Simulation summary

Compound	Space group	System	Theory	Remark	Result
α-cristobalite SiO$_2$(101) surface with 4.9 single silanol groups per nm²	-	band of the C-H stretch of CH2 bonded to two C (mixed with the symmetric C-H stretch of CH2 bonded to two C; one mode per cell) at the reacting site after the step O-H* + Ir(MeCp)(chd) → O-Ir(chd)* + MeCpH (chd = 1,3-cyclohexadiene), cell area 1.6 nm²	r²SCAN+rVV10	not checked against measurements; the product may have lower forms	surface-normal component of the infrared intensity per cell 3.3 km/mol
clean NiSi(010) (Pnma setting, b the shortest axis)	-	N atom (bonded to 2 C and Si, and to Si of the surface) of intact adsorbed SiH3(NEt2), surface concentration Γ = 0.89 nm⁻²	RPBE ΔSCF on r²SCAN+rVV10 geometries	not checked against measurements; the thin slab distorts; the surface is metastable, as it has a lower form	core-level N 1s binding-energy shift (relative to N bonded to 2 C and Si in gaseous SiH3(NEt2), after adding the adsorbate-free surface's work function) 0.45 eV
surface reaction MoO$_2$Cl$_2$_ad → MoOCl$_2$_ad + O_ad on Si-terminated Mo$_3$Si(110) in the presence of 5.9 coadsorbed I per nm²	-	surface cell area 1.35 nm²	optB88-vdW//rev-vdW-DF2	the same calculation in rev-vdW-DF2 missed its lab check on clean surfaces' barriers; the barrier may be far too high, as the path may not begin at the reactant's lowest pose; the saddle has no imaginary mode on a rigid slab; the layer rearranges into a higher form than its reference, and a lower one may exist; it binds differently on the clean surface	ΔΔE_TS (covered − clean, each vs. gas phase) 2.25 eV
reaction AlI* + H* → Al* + HI* on Al/Cu-terminated θ-CuAl2(101)	-	-	rev-vdW-DF2	this method missed its lab check; only an estimate, as no saddle converged	E$_{act}$ vs. separately adsorbed reactants 1.80 eV
non-crystalline In-Zn oxide of metal composition In:Zn = 1:1	-	O atom (bonded to 2 In and 2 Zn; 3.87 Å from the defect) at an O vacancy with one H 3.4 Å away (charge -1; as H on metal; the missing O was bonded to 3 In and 1 Zn; the metals nearest to the vacant site are Zn at 1.6 Å, In at 1.9 Å, In at 1.9 Å, In at 2.8 Å and In at 3.4 Å)	HSE06 on r²SCAN geometries	such values missed their lab check; a learned potential made the glass; it may ionize in a larger cell; metals trap two of the electrons, and in HSE06 such forms are almost never as stable as charge +1	¹⁷O quadrupolar coupling constant C_Q 4.12 MHz
ScAl	Pm-3m	free-standing 1.01 nm diameter [110] nanowire, 20 atoms per repeat, as Al10Sc10	r²SCAN	-	bond deficit of the ideal cut normalised to the bulk bond count (r$_{cut}$ = 3.51 Å) 30 %; fraction of undercoordinated atoms in the ideal bulk-cut structure 80 %
m-Hf$_{0.5}$Zr$_{0.5}$O$_2$ (001) slab in vacuum (P21/c, 6 cation layers)	-	2×1 lateral cell, Hf and Zr alternating plane by plane, bare surfaces, 2 La on Hf sites and 1 O vacancy per 53 Å² cell, dopants at the outermost cation layer, face with the lower vacuum level before doping	one-shot HSE06 on r²SCAN+rVV10 orbitals and geometries	not checked against measurements; includes a lasting rearrangement of the host	solution energy (hexagonal La$_2$O$_3$ consumed, monoclinic HfO$_2$ formed) -0.798 eV per La
a free-standing (100) film of 6 cation layers cut from polar orthorhombic (Pca21) Hf0.5Zr0.5O2	-	polar axis c, Hf and Zr in alternate planes, 1×2 cell, bare, doped with 2 In for Hf and 1 O vacancy per 51 Å² cell, dopants in the middle layers	one-shot HSE06 on r²SCAN+rVV10 orbitals and geometries	not checked against measurements; the doped film is only metastable; the k-mesh can miss a band edge	IE at the face with the higher vacuum level in the undoped film 8.24 eV; IP (face with the lower vacuum level prior to doping) 8.41 eV; electron affinity of the surface that had the higher vacuum level before doping 3.46 eV; electron affinity of the surface that had the lower vacuum level before doping 3.63 eV; calculated bandgap energy (counting any surface states) 4.78 eV